DFT results

PBEsol on rescaled r²SCAN geometries gives the C-Cl pair (interstitial C and Cl on Cu's site) in copper [No. 225] (supercell: 108 sites, separation: 3.38 Å, shared host neighbors: none, Cu neighbors of C: 6) (remark: not checked against measurements) an E_bind (> 0 attractive, < 0 repulsive) of 0.184 eV.
RPBE on r²SCAN+rVV10 geometries gives single W atom on suspended single-layer 1T-HfSe2 with one V_Se in the top face (remark: the same calculation in r2SCAN+rVV10 missed its lab check) a −ΔE_ads at the most stable site, relative to the free atom of 4.16 eV and an energy at the most stable site relative to an adatom on the pristine sheet of -0.32 eV.